Formula & Space group & measured & Theory & Result \\
\hline
CaO & - & Poisson's ratio 0.212 (rock salt, 298 K, Hill average of single-crystal constants, ultrasonic pulse), longitudinal speed of sound 8.155 km/s (rock salt, 298 K, Hill average of single-crystal constants, ultrasonic pulse), transverse speed of sound 4.932 km/s (rock salt, 298 K, Hill average of single-crystal constants, ultrasonic pulse), Debye temperature 673 K (rock salt, single crystal, 298 K, from elastic constants, Hill average from single-crystal constants) & PBEsol & polycrystalline Poisson's ratio ν (Hill average) 0.219; longitudinal sound speed in the polycrystalline material 8.072 km s⁻¹; isotropic aggregate V$_S$ 4.842 km s⁻¹; Θ$_D$ (elastic) 667.8 K \\
Ti$_6$PtAl & Pm$\bar{3}$, No. 200 & - & HSE06 & polycrystalline Poisson's ratio ν (Hill average) 0.328; longitudinal sound speed in the polycrystalline material 5.857 km s⁻¹; isotropic aggregate V$_S$ 2.965 km s⁻¹; Θ$_D$ (elastic) 391.2 K \\
Zr$_6$CdGa & Pm$\bar{3}$, No. 200 & - & PBEsol & polycrystalline Poisson's ratio ν (Hill average) 0.262; longitudinal sound speed in the polycrystalline material 5.101 km s⁻¹; isotropic aggregate V$_S$ 2.899 km s⁻¹; Θ$_D$ (elastic) 349.9 K \\
Ti$_3$TaN & Pm$\bar{3}$m, No. 221 & - & r2SCAN & polycrystalline Poisson's ratio ν (Hill average) 0.280; longitudinal sound speed in the polycrystalline material 6.394 km s⁻¹; isotropic aggregate V$_S$ 3.537 km s⁻¹; Θ$_D$ (elastic) 481.3 K \\
ScHfAg$_4$ & P4/mmm, No. 123 & - & PBEsol & polycrystalline Poisson's ratio ν (Hill average) 0.374 \\
Be$_2$Zn & Fd$\bar{3}$m, No. 227 & - & LDA & polycrystalline Poisson's ratio ν (Hill average) 0.221; longitudinal sound speed in the polycrystalline material 7.066 km s⁻¹; isotropic aggregate V$_S$ 4.228 km s⁻¹; Θ$_D$ (elastic) 661.9 K \\
antifluorite Na$_2$O & - & - & PET-OMAD-S (machine-learned potential) & polycrystalline Poisson's ratio ν (Hill average) 0.247; longitudinal sound speed in the polycrystalline material 6.061 km s⁻¹; isotropic aggregate V$_S$ 3.512 km s⁻¹; Θ$_D$ (elastic) 479.4 K \\
LuAu5 & F-43m & - & PBEsol & polycrystalline Poisson's ratio ν (Hill average) 0.382; longitudinal sound speed in the polycrystalline material 3.404 km s⁻¹; isotropic aggregate V$_S$ 1.487 km s⁻¹; Θ$_D$ (elastic) 188.4 K \\
BaCa$_2$Mg & Fm$\bar{3}$m, No. 225 & - & HSE06 & polycrystalline Poisson's ratio ν (Hill average) 0.255; longitudinal sound speed in the polycrystalline material 3.382 km s⁻¹; isotropic aggregate V$_S$ 1.939 km s⁻¹; Θ$_D$ (elastic) 187.6 K \\
ScWF$_6$ & Fm$\bar{3}$m, No. 225 & - & PBEsol & polycrystalline Poisson's ratio ν (Hill average) 0.362 \\
Pd$_7$Sb & Fm$\bar{3}$m, No. 225 & - & PBEsol & polycrystalline Poisson's ratio ν (Hill average) 0.392; longitudinal sound speed in the polycrystalline material 4.601 km s⁻¹; isotropic aggregate V$_S$ 1.937 km s⁻¹; Θ$_D$ (elastic) 263.5 K \\
CoNiAgIr & Pmm2 & - & PBEsol & polycrystalline Poisson's ratio ν (Hill average) 0.332; longitudinal sound speed in the polycrystalline material 4.704 km s⁻¹; isotropic aggregate V$_S$ 2.360 km s⁻¹; Θ$_D$ (elastic) 333.8 K \\